First-principles data

formula, symmetry, system, theory, remark, result
RuNiSi4, "P4/mmm, no. 123", "Pt_Ru, 1 out of 4", DFT-r2SCAN, -, average DOS within approximately ±0.4 eV of the Fermi level 0.267 states/eV per atom
La4Bi3, I-43d, -, DFT-PBE, -, average DOS within approximately ±0.4 eV of the Fermi level 1.032 states/eV per atom
Ti2TaNi6Pt3, "Pmm2, no. 25", "Cu_Ni (site 6 of 6), 8.33% Cu substitution", DFT-r2SCAN, -, average DOS within approximately ±0.4 eV of the Fermi level 0.681 states/eV per atom
Co2NiRuSi8, "P4/mmm, no. 123", -, DFT-PBE, -, average DOS within approximately ±0.4 eV of the Fermi level 0.402 states/eV per atom; alloy formation enthalpy from the Pm-3m parent compounds Ni3RuSi8 and Co3RuSi8 -7.089 meV/atom
Re2S3Se, Pm, "Cl substituting for Se, 1 in 4", DFT (LDA), -, average DOS within approximately ±0.4 eV of the Fermi level 0.341 states/eV per atom
V2NbTe6, "C2/m, no. 12", "neutral native vanadium interstitial, 27-atom simulation cell", DFT-r2SCAN, -, average DOS within approximately ±0.4 eV of the Fermi level 0.556 states/eV per atom; spin polarisation of the electronic states near the Fermi level 22.81 %; net magnetic moment of the simulation cell (spin only) 6.468 μ_B; largest atomic spin magnetic moment 1.949 μ_B
Ti6C5N, "P-3m1, no. 164", -, rSCAN, -, average DOS within approximately ±0.4 eV of the Fermi level 0.186 states/eV per atom
NaCl-type YSb, -, "Sr_Y, 1 out of 16", DFT-PBE, -, average DOS within approximately ±0.4 eV of the Fermi level 0.176 states/eV per atom
SnPtSe4, P-3m1, -, DFT-r2SCAN, -, average DOS within approximately ±0.4 eV of the Fermi level 0.160 states/eV per atom
MnP-type CoAs, -, -, DFT-PBE, -, average DOS within approximately ±0.4 eV of the Fermi level 0.578 states/eV per atom; spin polarisation of the electronic states near the Fermi level 8.39 %; largest atomic spin magnetic moment 0.262 μ_B
alpha′-Ag3In, -, "Cd_In, 1 out of 8", DFT (LDA), -, average DOS within approximately ±0.4 eV of the Fermi level 0.299 states/eV per atom
NbC, "F-43m, no. 216", "H_i^×, 32-atom simulation cell", DFT-PBEsol, -, average DOS within approximately ±0.4 eV of the Fermi level 0.468 states/eV per atom
Cu2OSe, P-4m2, "neutral Se interstitial, 32-atom cell", PBE+D3(BJ), -, average DOS within approximately ±0.4 eV of the Fermi level 0.431 states/eV per atom
PtTe, "R-3m, no. 166", -, DFT-PBE, -, average DOS within approximately ±0.4 eV of the Fermi level 0.449 states/eV per atom
MgVPBr, "P4/mmm, no. 123", "v_P^×, 32-atom simulation cell", DFT-PBE, doubtful, average DOS within approximately ±0.4 eV of the Fermi level 0.611 states/eV per atom
InGa2As2Sb, P3m1, "Se substituting for Sb, 1 in 4", DFT-PBE, -, average DOS within approximately ±0.4 eV of the Fermi level 0.120 states/eV per atom